Computed values

| compound | case | theory | remark | result |
|---|---|---|---|---|
| a 6-atom Rh cluster on Cu(111) | lowest flat-lying form | r2SCAN+rVV10 | - | min. d(Rh–Rh), intracluster 2.42 angstrom; nearest-neighbor distance to a surface Cu atom 2.48 angstrom; Q_Bader of the cluster -0.68 e; μ_spin(cluster), Hirshfeld 3.8 Bohr magnetons; E_adh, frozen free-cluster reference (positive = bound) 13.01 eV |
| Rh3 cluster adsorbed on clean alpha-MoO3(010) | lowest heaped or upright form | r2SCAN+rVV10 | may include a change of the surface itself; an atom lies within the surface | min. d(Rh–Rh), intracluster 2.64 angstrom; nearest-neighbor distance to a surface O atom 1.96 angstrom; Q_Bader of the cluster 1.74 e; μ_spin(cluster), Hirshfeld 0.1 Bohr magnetons; E_adh, frozen free-cluster reference (positive = bound) 7.44 eV |
| rhodium cluster (n = 3) on a bare AlN(10-10) substrate | lowest flat-lying form | r2SCAN+rVV10 | - | min. d(Rh–Rh), intracluster 2.50 angstrom; nearest-neighbor distance to a surface N atom 2.00 angstrom; Q_Bader of the cluster -0.87 e; μ_spin(cluster), Hirshfeld 1.1 Bohr magnetons; E_adh, frozen free-cluster reference (positive = bound) 8.09 eV |
| 4-atom Rh cluster adsorbed on Si(111) whose top Si atoms each carry one CH3 | lowest flat-lying form | r2SCAN+rVV10 | the flat form may be barely stable, or a saddle; the flat form isn't level | min. d(Rh–Rh), intracluster 2.15 angstrom; nearest-neighbor distance to a surface H atom 1.82 angstrom; Q_Bader of the cluster -0.01 e; μ_spin(cluster), Hirshfeld 0.0 Bohr magnetons; E_adh, frozen free-cluster reference (positive = bound) 1.25 eV |